Calculated properties

Formula & Symmetry & System & Theory & Remark & E_vac − E_VBM [eV] & measured \\
\hline
GeBi2Te4 & - & 2D slab, +1% in-plane biaxial strain & r²SCAN & doubtful & 5.4 & - \\
Bi2Te3 (dibismuth tritelluride) & - & 2D slab & HSE06@PBE & - & 5.6 & - \\
HfZrO4 (hafnium zirconate) & P2_1/m, no. 11 & (0 1 0) surface, 3.6-Å-thick slab & HSE06@PBE & - & 7.3 & - \\
(0001) α-quartz silicon(IV) oxide surface & P3_221, no. 154 & 5.4-Å-thick slab & RPBE & - & 7.9 & SiO2 (amorphous): ionisation energy 9.4 eV \\
1T-SnSe2 & P-3m1 & sheet, 1 layer & LDA & - & 6.1 & - \\
NiO8ICl & R3, no. 146 & 2D slab, 1-layer slab & PBE0 & doubtful & 10.5 & - \\
(11-20) GaAlNAs surface & P3m1, no. 156 & 5.4-Å-thick slab & GGA-PBEsol & - & 5.1 & - \\
TeO2 (tellurium(IV) oxide) & - & thin film exposing the (001) face, thickness ≈ 9 Å & PW91 & - & 5.3 & - \\